First-principles data

The scandium-sulfur pair (Sc<sub>Hf</sub>–S<sub>O</sub>) in m-hafnia (q = 0, S = 1/2, 3-fold coordinated O site with a mean Hf–O distance of 2.08 Å, approximate C1 symmetry) was studied in r2SCAN on HSE06 geometries (remark: this charge is never the stable one), where its total spin-up minus spin-down population of the Hf atoms equals 0.02 electrons, its total spin-up minus spin-down population of the O atoms equals 0.44 electrons, its total spin-up minus spin-down population of the S atoms equals 0.52 electrons and its total spin-up minus spin-down population of the Sc atoms equals 0.02 electrons.